Simulation summary

Compound & Space group & Theory & Remark & Result \\
\hline
TaHf3C4 & I4/mmm & PET-OMat-S (machine-learned potential) & - & GH 184.8 GPa; VRH-averaged elastic modulus E 445.5 GPa; elastic stiffness c11 542.2 GPa; elastic stiffness c12 105.7 GPa; elastic stiffness c13 106.8 GPa; elastic stiffness c33 546.2 GPa \\
Cs2KCl3 & P-3m1 & DFT (PBEsol) & - & GH 7.42 GPa; VRH-averaged elastic modulus E 19.21 GPa; elastic stiffness c11 24.19 GPa; elastic stiffness c12 9.11 GPa; elastic stiffness c13 12.83 GPa \\
Au5Fe & Cmmm & EAM (force field) & - & GH 39.92 GPa; VRH-averaged elastic modulus E 111.4 GPa; Poisson's ratio (Voigt–Reuss–Hill average) 0.396; aggregate compressional wave velocity VP 3.578 km s⁻¹; aggregate shear-wave velocity VS 1.488 km s⁻¹; elastic Debye temperature θD 199.0 K \\
ZrY3O & Pm-3m & SevenNet-l3i5 (machine-learned potential) & - & GH 27.73 GPa; VRH-averaged elastic modulus E 75.24 GPa; elastic stiffness c11 117.5 GPa; elastic stiffness c12 72.69 GPa; elastic stiffness c44 31.97 GPa; Poisson's ratio (Voigt–Reuss–Hill average) 0.357 \\
ordered In0.2Ga0.4Al0.4Sb & Imm2 & PET-OMAD-S (machine-learned potential) & - & GH 24.95 GPa; VRH-averaged elastic modulus E 63.74 GPa; Poisson's ratio (Voigt–Reuss–Hill average) 0.277; theoretical Vickers hardness (Hv, empirical model) 3.768 GPa; aggregate compressional wave velocity VP 3.986 km s⁻¹; aggregate shear-wave velocity VS 2.212 km s⁻¹ \\
ordered Sc2Te0.5Se2.5 & C2 & PET-OMAD-S (machine-learned potential) & - & GH 28.29 GPa; VRH-averaged elastic modulus E 74.08 GPa; highest phonon frequency at q = 0 for the cell used in the calculation 288.6 cm^-1; formation energy referenced to the R-3c phases of Sc2Se3 and Sc2Te3 11.83 meV/atom; Poisson's ratio (Voigt–Reuss–Hill average) 0.309; aggregate compressional wave velocity VP 4.637 km s⁻¹ \\
ordered LiAlSe0.5Te1.5 & C2 & PET-MAD-S 1.6 (machine-learned potential) & - & GH 15.48 GPa; VRH-averaged elastic modulus E 39.77 GPa; highest phonon frequency at q = 0 for the cell used in the calculation 355.2 cm^-1; Poisson's ratio (Voigt–Reuss–Hill average) 0.284; aggregate compressional wave velocity VP 3.634 km s⁻¹; aggregate shear-wave velocity VS 1.995 km s⁻¹ \\
ordered Si0.25Ge0.75SSe & Imm2 & SevenNet-l3i5+D3(BJ) (machine-learned potential) & doubtful: it relaxed to a cell whose proportions differ from the given one's by over 8% & GH 6.54 GPa; VRH-averaged elastic modulus E 17.31 GPa; highest phonon frequency at q = 0 for the cell used in the calculation 501.7 cm^-1; formation energy referenced to the Cmmm phases of SiSSe and GeSSe 1.704 meV/atom; Poisson's ratio (Voigt–Reuss–Hill average) 0.324 \\
Ca2Rb2H4ClF & I4/mmm & PET-MAD-S 1.6 (machine-learned potential) & - & GH 21.85 GPa; VRH-averaged elastic modulus E 52.19 GPa; elastic stiffness c11 59.94 GPa; elastic stiffness c12 6.39 GPa; elastic stiffness c13 10.10 GPa; elastic stiffness c33 87.71 GPa \\
Ir2Cu5 & C2/m & PET-OMAD-S (machine-learned potential) & - & GH 62.47 GPa; VRH-averaged elastic modulus E 170.1 GPa; Poisson's ratio (Voigt–Reuss–Hill average) 0.361; aggregate compressional wave velocity VP 4.599 km s⁻¹; aggregate shear-wave velocity VS 2.143 km s⁻¹; elastic Debye temperature θD 311.7 K \\
BaB2HfO6 & R-3 & DFT (PBEsol) & - & GH 40.41 GPa; VRH-averaged elastic modulus E 106.6 GPa; elastic stiffness c11 245.0 GPa; elastic stiffness c12 76.32 GPa; elastic stiffness c13 69.61 GPa \\
RuVAs & F-43m & PET-OMAD-S (machine-learned potential) & - & GH 50.71 GPa; VRH-averaged elastic modulus E 139.2 GPa; elastic stiffness c11 236.6 GPa; elastic stiffness c12 153.6 GPa; elastic stiffness c44 57.97 GPa; Poisson's ratio (Voigt–Reuss–Hill average) 0.372 \\
Mg2Ba3As4 & C2/m & SOGGA & - & GH 27.59 GPa; VRH-averaged elastic modulus E 68.48 GPa; Poisson's ratio (Voigt–Reuss–Hill average) 0.241; aggregate compressional wave velocity VP 4.045 km s⁻¹; aggregate shear-wave velocity VS 2.363 km s⁻¹; elastic Debye temperature θD 255.8 K \\
ordered Mg0.2Zn0.8O & C2/m & DFT (PBEsol) & - & GH 76.46 GPa; VRH-averaged elastic modulus E 201.0 GPa; Poisson's ratio (Voigt–Reuss–Hill average) 0.314; aggregate compressional wave velocity VP 6.690 km s⁻¹; aggregate shear-wave velocity VS 3.482 km s⁻¹ \\
CdCaCs2Br6 & Fm-3m & PET-MAD-S 1.6 (machine-learned potential) & - & GH 11.88 GPa; VRH-averaged elastic modulus E 30.50 GPa; elastic stiffness c11 41.86 GPa; elastic stiffness c12 14.27 GPa; elastic stiffness c44 10.76 GPa; Poisson's ratio (Voigt–Reuss–Hill average) 0.283 \\
Ni2PtCo5 & I4/mmm & PET-OMat-S (machine-learned potential) & - & GH 99.42 GPa; VRH-averaged elastic modulus E 254.4 GPa; highest phonon frequency at q = 0 for the cell used in the calculation 278.1 cm^-1; formation energy referenced to the Pm-3m phases of Co3Ni and Pt3Ni -9.518 meV/atom; Poisson's ratio (Voigt–Reuss–Hill average) 0.279; aggregate compressional wave velocity VP 5.460 km s⁻¹ \\